| compound | space group | system | lab value | functional | result |
|---|---|---|---|---|---|
| Hf2TaNbC4 | P2/m | - | - | PET-OMat-S (machine-learned potential) | softest optical mode frequency at q = 0 (negative if unstable) 115.0 1/cm |
| ZnTe | F-43m | +4.5% shear strain between [110] and [001] | - | GGA-PBEsol | softest optical mode frequency at q = 0 (negative if unstable) 178.0 1/cm |
| gallium nitride (GaN) | R3m, No. 160 | pressure: 2.5 GPa | GaN (P63mc) at ambient pressure: electronic permittivity = 5.35; GaN (hexagonal, P63mc) at ambient pressure: refractive index = 2.33 (at 1240 nm, at 1 eV) | r²SCAN | softest optical mode frequency at q = 0 (negative if unstable) 90.08 1/cm; direction-averaged optical dielectric constant 5.422; isotropically averaged refractive index n(λ → ∞) 2.329; birefringence Δn (ne − no) 0.015 |
| Cd4HgS5 | I-4m2 | - | - | HSE | softest optical mode frequency at q = 0 (negative if unstable) 31.28 1/cm |
| GaSb2BAs4 | P3m1, No. 156 | - | - | rev-vdW-DF2 | softest optical mode frequency at q = 0 (negative if unstable) -31.23 1/cm |
| MgScGa2 | P4/mmm | - | - | r²SCAN | softest optical mode frequency at q = 0 (negative if unstable) 111.7 1/cm |
| ordered Ba0.5Ca0.5F | R-3m, No. 166 | uniaxial [11-20] strain of +1.6%, laterally clamped | - | SevenNet-l3i5+D3(BJ) (machine-learned potential) | softest optical mode frequency at q = 0 (negative if unstable) 89.23 1/cm |
| ordered Ba2Zn0.5Cd0.5 | Cmmm, No. 65 | under biaxial strain of -4.5% in the (001) plane, other dimensions fixed | - | GGA-PBEsol | softest optical mode frequency at q = 0 (negative if unstable) 32.22 1/cm |
| Ba3P2O2Se6 | P-3m1, No. 164 | biaxial ε∥ = +1.5%, (0001) plane | - | GGA-PBEsol | softest optical mode frequency at q = 0 (negative if unstable) -40.74 1/cm |
| HfCoNiSi3 | R3m, No. 160 | under biaxial strain of +1% in the (0001) plane, other dimensions fixed | - | PET-OMAD-S (machine-learned potential) | softest optical mode frequency at q = 0 (negative if unstable) 106.3 1/cm |
| Zr2Pt2GaSb | I-42d, No. 122 | uniaxial strain ∥ [110]: +0.8% | - | GGA-PBEsol | softest optical mode frequency at q = 0 (negative if unstable) 96.93 1/cm |
| Hf3SSe5 | P3m1, No. 156 | - | - | r2SCAN+rVV10 | softest optical mode frequency at q = 0 (negative if unstable) 17.99 1/cm |